DFT results

Bi$_2$GeTe$_4$ (0001) surface (space group R3m) by r2SCAN+D4 → surface energy 0.14 J/m²
NaAl(CO$_3$)F$_2$ (space group Imma) by hybrid DFT (HSE06) → calculated band gap 6.80 eV
Li$_2$CuSn (space group F-43m) by r2SCAN+rVV10 → bulk modulus 60 GPa
MgPtBe$_4$ (space group F-43m) by DFT (r2SCAN) → magnetic moment 0.00 μB per atom
LiBi$_3$S$_5$ (space group C2/m) by hybrid DFT (HSE06) → calculated band gap 1.74 eV
La2Pd6P3 (space group P-62m), (21-30) surface by DFT (r2SCAN) → surface energy 1.13 J/m²
TbY$_2$Pd (space group Pnma) by DFT (r2SCAN) → shear modulus 19 GPa, Young's modulus 50 GPa
YZrGe (space group I4/mmm) by DFT (r2SCAN) → bulk modulus 80 GPa
Cu$_3$Mo$_2$O$_9$ (space group P-1) by DFT (r2SCAN) → bulk modulus 48 GPa
MgCd7Te8 (space group F-43m), (110) surface by DFT (r2SCAN) → adsorption energy of whole H2 in r2SCAN -0.09 eV
Ti7Ta8CoC16 (space group P-1) by DFT (r2SCAN) → calculated band gap 0.00 eV
HoNbB$_4$ (211) surface (space group Pbam) by DFT (r2SCAN) (remark: on (211), N next to Ho and Nb, H to B and Ho) → energy of NH3's fragments side by side in r2SCAN -2.55 eV